First-principles data

low-cristobalite SiO2(101) with 4.9 single silanol groups per square nanometre, reaction O-V(NMe2)3* + H2O + H2O → O-V(NMe2)2(OH)* + HNMe2 + H2O (co-reactant's ligand exchange; following O-H* + V(NMe2)4 → O-V(NMe2)3* + HNMe2; the grafted V is bonded to one O of the surface), A = 1.63 nm² per surface cell by r2SCAN+rVV10 (remark: not checked against measurements; the reference surface isn't in its lowest form; the reference surface relaxed to a lower form) => co-adsorption energy of both molecules before reaction (negative if bound) -0.61 eV, reaction energy (from the separated reactants to the separated products) -0.10 eV, reaction energy (from the separated reactants to the separated products, at the best site found) -0.38 eV, reaction energy (from the separated reactants to the adsorbed products, before desorption) -1.25 eV, desorption energy of both gaseous products 1.15 eV
fluorinated (110) surface of rutile SnO2, with terminal and bridging F at 4.7 and 4.7 nm⁻² respectively, etch step *SnF2 + *O + HF(g) + HF(g) → *SnF2-F + *O-H + HF(g) (HF splitting its H-F bond over SnF2 and O, with a second HF as the proton's relay), initial Sn coordination: O at 2.02, O at 2.02, O at 2.03, O at 2.03, F at 2.08, F at 2.08 Å, lateral cell area 1.29 nm² by RPBE//r2SCAN+rVV10 (remark: not checked against measurements; sensitive to the slab's thickness) => co-adsorption energy of both molecules before reaction (negative if bound) 0.02 eV, reaction energy (from the separated reactants to the separated products) 1.72 eV, reaction energy (from the separated reactants to the adsorbed products, before desorption) 1.46 eV, desorption energy of the gaseous product 0.25 eV
amorphous Si3N4 with 4.3 NH2 and 4.3 NH per nm², etch step (*N)2SiF2 + HF(g) + HF(g) → (*N)SiF3 + *NH + HF(g) (HF breaking the Si-N back bond, with a second HF as the proton's relay; once the site has reacted with 1 HF), at the Si that starts bonded to F at 1.59, F at 1.61, N at 1.73 and N at 1.75 Å, whose 1.73 Å bond breaks, 1.16 nm² cell by rev-vdW-DF2//r2SCAN+rVV10 (remark: not checked against measurements; a proton is already shared or passed in the adsorbed state; one patch of a glass that a learned potential made; one site of one small amorphous model; the surface is metastable, as it has a lower form) => co-adsorption energy of both molecules before reaction (negative if bound) -1.61 eV
Ge(100)-(2×1), with one OH and one H on each dimer, and every OH on the same side of the row, etch step (*Ge)2(*GeH)Ge(OH) + HF(g) + HF(g) → (*Ge)(*GeH)GeF(OH) + *GeH + HF(g) (HF breaking the Ge-Ge back bond, with a second HF as the proton's relay), at the Ge that starts bonded to O at 1.80, Ge at 2.44, Ge at 2.45 and Ge at 2.52 Å, whose 2.44 Å bond breaks, 1.28 nm² cell by HSE06-D3(BJ)//r2SCAN+rVV10 with a ωB97M-V cluster correction (remark: not checked against measurements) => co-adsorption energy of both molecules before reaction (negative if bound) -1.54 eV, reaction energy (from the separated reactants to the separated products) -0.04 eV, reaction energy (from the separated reactants to the adsorbed products, before desorption) -0.59 eV, desorption energy of the gaseous product 0.55 eV
hydroxylated (010) surface of β-Ga2O3, with terminal and bridging OH at 5.8 and 5.8 nm⁻² respectively, etch step *Ga + *OH + HCl(g) + H2O(g) → *Ga-Cl + H2O(g) + H2O(g) (HCl turning OH into H2O, with H2O as the proton's relay), simulation cell of 1.37 nm² by RPBE//r2SCAN+rVV10 (remark: not checked against measurements) => co-adsorption energy of both molecules before reaction (negative if bound) -0.07 eV, reaction energy (from the separated reactants to the separated products) 0.05 eV, reaction energy (from the separated reactants to the separated products, at the best site found) -0.54 eV, reaction energy (from the separated reactants to the adsorbed products, before desorption) -0.84 eV
Si0.5Ge0.5(100) with coadsorbed OH (on every dimer Si) and H (on every dimer Ge) in an alternating-side pattern along the row, etch step (*GeH)(*Si)2Si(OH) + H2O(g) + H2O(g) → (*GeH)(*Si)Si(OH)2 + *SiH + H2O(g) (H2O breaking the Si-Si back bond, with a second H2O as the proton's relay), initial coordination shell of Si: O at 1.66 Å, two Si at 2.35 and 2.36 Å, Ge at 2.47 Å, rupture of the 2.36 Å bond, supercell area 1.22 nm² by HSE06-D3(BJ)//r2SCAN+rVV10 (remark: not checked against measurements; one random arrangement of the alloy) => co-adsorption energy of both molecules before reaction (negative if bound) -1.25 eV, reaction energy (from the separated reactants to the separated products) -0.43 eV, reaction energy (from the separated reactants to the adsorbed products, before desorption) -1.05 eV, desorption energy of the gaseous product 0.63 eV
OH/H-terminated GaAs(110) (OH on every top Ga, H on every top As), etch step *Ga + *AsH + HF(g) + H2O(g) → *Ga-F + *AsH-H + H2O(g) (HF splitting its H-F bond over Ga and AsH, with H2O as the proton's relay), surface area of 1.35 nm² per cell by HSE06-D3(BJ)//r2SCAN+rVV10 (remark: not checked against measurements; the surface is metastable, as it has a lower form) => co-adsorption energy of both molecules before reaction (negative if bound) -1.30 eV, reaction energy (from the separated reactants to the separated products) 0.11 eV
amorphous Si2N2O with surface concentrations [NH2] = 1.7 nm⁻², [OH] = 3.4 nm⁻² and [NH] = 3.4 nm⁻², etch step (*NH)2(*O)Si(OH) + HF(g) + NH3(g) → (*NH)2SiF(OH) + *OH + NH3(g) (HF breaking the Si-O back bond, with NH3 as the proton's relay), cleavage of the 1.66 Å bond of the Si initially coordinated by O at 1.62 and 1.66 Å and N at 1.70 and 1.73 Å, cell area 1.18 nm² by HSE06-D3(BJ)//r2SCAN+rVV10 (remark: not checked against measurements; a proton is already shared or passed in the adsorbed state; one patch of a glass that a learned potential made; one site of one small amorphous model; the surface is metastable, as it has a lower form) => co-adsorption energy of both molecules before reaction (negative if bound) -1.74 eV
GaN(0001), with OH on three in four of the top Ga atoms and H2O on the rest, etch step *Ga + *OH + HCl(g) + H2O(g) → *Ga-Cl + H2O(g) + H2O(g) (HCl turning OH into H2O, with H2O as the proton's relay), 1.05 nm² cell by r2SCAN+rVV10 (remark: not checked against measurements; the polar slab has an unscreened field; the surface is metastable, as it has a lower form) => co-adsorption energy of both molecules before reaction (negative if bound) -1.13 eV, reaction energy (from the separated reactants to the separated products) -0.58 eV, reaction energy (from the separated reactants to the separated products, at the best site found) -0.61 eV, reaction energy (from the separated reactants to the adsorbed products, before desorption) -1.08 eV, desorption energy of both gaseous products 0.50 eV
slab of Si(111) whose top-layer atoms are each capped with one H, etch step (*Si)GeCl3 + HF(g) + H2O(g) → *SiH + GeCl3F(g) + H2O(g) (HF breaking the last Ge-Si back bond, with H2O as the proton's relay), simulation cell of 1.15 nm² by r2SCAN+rVV10 (remark: not checked against measurements) => co-adsorption energy of both molecules before reaction (negative if bound) -0.86 eV, reaction energy (from the separated reactants to the separated products) 0.27 eV, reaction energy (from the separated reactants to the adsorbed products, before desorption) -0.23 eV, desorption energy of both gaseous products 0.50 eV
AlN(0001), with OH on three in four of the top Al atoms and H2O on the rest, etch step *Al + *OH + HCl(g) + H2O(g) → *Al-Cl + H2O(g) + H2O(g) (HCl turning OH into H2O, with H2O as the proton's relay), 1.00 nm² cell by rev-vdW-DF2//r2SCAN+rVV10 (remark: not checked against measurements; the polar slab has an unscreened field; the surface is metastable, as it has a lower form) => co-adsorption energy of both molecules before reaction (negative if bound) -0.96 eV